DFT results

Compound & Symmetry & System & Theory & Remark & Result \\
\hline
CrBr$_{3}$ + O⁺ + 2e⁻ channel in the electron ionization of gas-phase CrOBr$_{3}$ & - & - & B2GP-PLYP-D3(BJ)//ωB97X-D3(BJ) & not checked against measurements; spin-contaminated & minimum energy thermochemically required for the reaction at 0 K 17.70 eV \\
4H-silicon carbide & - & hydrogen interstitial defect complexed with boron substituting for silicon (H$_\text{i}$–B$_\text{Si}$), 4H polytype, charge -1, spin 1/2, on the hexagonal site of Si, about C3v symmetry, nucleus: C with 1 H at 1.09 Å and 3 Si at 1.85 Å, 2.8 Å from the atom with the most spin & r2SCAN on HSE06 geometries & in a test radical the isotropic part was over 25% off the all-electron value & ¹³C Fermi contact term a 30.7 MHz; b(¹³C) (where A∥ = a + 2b) 3.56 MHz \\
hydroxylated monoclinic HfO2(-111), with 2.3 terminal OH and 2.3 bridging OH per nm² & - & surface O atom (bonded to 3 Hf, and to Hf of the adsorbate; 1.2 Å below the adsorbate-free surface's top heavy atom) beside the adsorbed product of the step O-H* + Hf(MeCp)2Me(OMe) → O-Hf(MeCp)Me(OMe)* + MeCpH, coverage 0.76 per nm² & r2SCAN+rVV10 & the product may have lower forms & smallest bond length d(O–Hf) 2.19 Å; max. O-Hf bond distance 2.29 Å; O–Hf bond length to the adsorbate 2.16 Å \\
the gas-phase protolysis RhCl(PF3)2 + HI → RhI(PF3)2 + HCl & - & - & r2SCAN-D4//ωB97X-D3(BJ) & the same calculation in ωB97M-V missed its lab check on transition metals' reaction enthalpies & ΔH of reaction at 298 K -30.4 kJ mol⁻¹ \\
clean RuAl(110) slab & - & surface Ru atom (bonded to H, 6 Al and 4 Ru; level with the adsorbate-free surface's top heavy atom; one of 2 alike) beside intact adsorbed ZrCp(NMe2)3, surface coverage 1.00 nm⁻² & PBEsol ΔSCF on r2SCAN+rVV10 geometries & its lab check passed, but had no case like this; its calibration, in a metal, may not carry over & Ru 3d5/2 core-level binding energy relative to E$_{F}$ (calibrated against one experimental peak) 278.56 eV \\
amorphous phase of In-Ga-Zn-O with 5:1:6 cation stoichiometry & - & O atom (bonded to 1 In and 3 Zn at 1.91 to 2.19 Å), sample 1, generated by quenching, no defect introduced & r2SCAN with semicore states & such values missed their lab check; a learned potential made the glass & ¹⁷O quadrupole coupling C_Q (eQV_zz/h) 1.38 MHz \\
initially bare rutile SnO2(110), after adsorbing 7.0 HCl per nm² & - & removal of one surface atom as H2O(g), 1.29 nm² cell & rev-vdW-DF2//r2SCAN+rVV10 & not checked against measurements; a rebuilt layer, which a real surface needn't reach; an upper bound; sensitive to the slab's thickness & lowest removal energy found among the sites, with any ligands supplied by the surface 0.64 eV \\
dissociation of adsorbed CH$_{3}$CH into adsorbed CH$_{3}$ and CH on the Si-terminated CoSi$_{2}$(111) surface & - & - & RPBE//rev-vdW-DF2 & - & forward activation barrier from the adsorbed reactant 2.05 eV \\
ferroelectric lithium tantalate & - & titanium substituting for lithium (Ti$_\text{Li}$), atoms exchanged with reservoirs of the pure elements & rev-vdW-DF2 with HSE06 band edges & not checked against measurements & energy of defect formation with the Fermi level at the gap centre -3.36 eV; stable charge state q at midgap E$_{F}$ 3 e \\
a-InZnO (In:Zn = 1:3) & - & Zn atom (bonded to 4 O at 1.94 to 2.02 Å) (the highest in coupling of 3 such), sample 4, generated by quenching, no defect introduced & HSE06 on r2SCAN geometries & such values missed their lab check; a learned potential made the glass & ⁶⁷Zn quadrupolar coupling constant C_Q 22.4 MHz \\
m-ZrO$_{2}$ (P21/c) & - & coherent with the (001) plane of the polar phase at +2% biaxial strain, in its own most stable orientation & r2SCAN+rVV10 & - & mass density ρ 5.802 g/cm3; ω$_{eff}$ of the polar phonons 351 cm-1 \\
bare W(110) slab & - & reaction C4H11OSi* → CH3* + C3H8OSi* at a full inhibitor layer of methoxytrimethylsilane (bound by SiMe3(OMe) → SiC4H11O* + ½ H2; 2.7 per nm²), A = 1.48 nm² per cell & transition-state theory on optB88-vdW//r2SCAN+rVV10 & r2SCAN+rVV10 missed its lab check on layers' densities and losses; other bonds change too; some of the layer's molecules broke further as it was packed & Arrhenius activation energy in the forward direction at 250 °C 1.04 eV; decadic logarithm of the rate constant for the forward step in s⁻¹ at 250 °C 3.1; base-10 logarithm of the per-site forward rate in s⁻¹ at 250 °C, assuming no reverse reaction 3.1 \\
La_Hf + V_O complex at the (010)-plane 180° domain wall in Pca2₁ orthorhombic HfO$_{2}$ & - & tetragonal mode flipped at the wall with zero polar-layer shift (local Pbca stacking), total defect charge +1, sites (0, 0, 0) and (0.25, -0.25, 0.25) of the nonpolar prototype cell, 3-fold O site, areal pair density 1/(53 Å²) & PBEsol on r2SCAN+rVV10 geometries & not checked against measurements; the defect's form is only metastable; uncorrected for its images' field, which can attract the wall & absolute domain-to-domain energy difference of the defect 0.286 eV \\
OH-terminated amorphous Al$_{2}$O$_{3}$ (7.2 OH nm⁻²) & - & inhibitor layer of pinacolborane (bound by HBpin + H* → BC6H12O2* + H2), A = 1.11 nm² per cell & optB88-vdW//r2SCAN+rVV10 & r2SCAN+rVV10 missed its lab check on layers' densities and losses; one patch of a glass that a learned potential made; the slab has a lower form & saturation coverage, until sites run out or further molecules gain over 0.6 eV less than the first 2.7 molecules per nm² \\
a Si dangling bond (backed by three Si) near the interface of SiO2 on Si0.75Ge0.25(001) strained to Si & - & 0.8 Å into the Si0.75Ge0.25 from interface 2, total charge 0, reaction: Si-H → bare Si + H on a nearby anion & r2SCAN & one path at one site in one model; the same calculation in HSE06 missed its lab check & activation barrier in the forward direction 2.78 eV \\
Mo(110) (clean surface) & - & O atom (bonded to C, and to 3 Mo of the surface) of intact adsorbed EtCOOH, surface coverage 0.89 nm⁻² & PBEsol ΔSCF on r2SCAN+rVV10 geometries & its lab check passed, but had no case like this & O 1s core-level binding energy relative to E$_{F}$ (calibrated against one experimental peak) 531.99 eV \\
orthorhombic YSi (yttrium monosilicide) & Cmcm & nitrogen interstitial defect (N$_\text{i}$) & PBEsol + defect scattering theory & not checked against measurements & Δρ$_{0}$,avg/c in the dilute limit 37.5 μΩ cm per at.% \\
amorphous phase of In-Ga-Zn-O with 1:3:6 cation stoichiometry & - & Zn atom (bonded to 4 O at 1.83 to 2.10 Å), sample 4, generated by quenching, no defect introduced & r2SCAN with semicore states & such values missed their lab check; a learned potential made the glass & ⁶⁷Zn quadrupolar coupling constant C_Q -27.8 MHz \\
gaseous TeBr & - & name: tellurium monobromide & binary-encounter-Bethe (BEB) theory on Hartree-Fock orbitals with an ωB97M-V threshold & not checked against measurements & maximum total EI cross section 9.27 Å²; energy of the electron-impact ionisation cross-section maximum 55 eV \\
process e⁻ + TaF$_{3}$(NH$_{2}$) → TaF$_{3}$ + NH$_{2}$⁻ (dissociative attachment, gas phase) & - & - & ωB97M-V//ωB97X-D3(BJ) & not checked against measurements & minimum energy thermochemically required for the reaction at 0 K 2.99 eV \\
gaseous CoO⁺ & - & quintet, cation of: cobalt monoxide & ωB97X-D3(BJ) & - & zero-point energy E$_{ZP}$ 0.047 eV; harmonic frequency 762 cm-1 \\
Cl transfer from adsorbed SiH$_{2}$Cl to the Mo/Si-terminated tetragonal MoSi$_{2}$(110) surface to give SiH$_{2}$* and Cl* & - & - & r2SCAN+rVV10//rev-vdW-DF2 & the same calculation in rev-vdW-DF2 missed its lab check & forward activation barrier from the adsorbed reactant 0.07 eV \\
gaseous Co(C2H5)I(CO)2(NO) & - & - & ωB97M-V//ωB97X-D3(BJ) & spin-contaminated & lowest-energy spin multiplicity 1 \\
cluster of 3 Al atoms on the bare ZrN(100) surface & - & best structure from the search, no reaction with the substrate & r2SCAN+rVV10 & this method missed its lab check & binding energy per atom relative to isolated adatoms (positive = bound) 0.18 eV; E$_{detach}$ (one atom to an isolated adatom) 0.13 eV; E$_{form}$ per atom (vs. bulk metal) 0.00 eV; E$_{b}$/n relative to isolated gas-phase atoms (positive = bound) 3.74 eV \\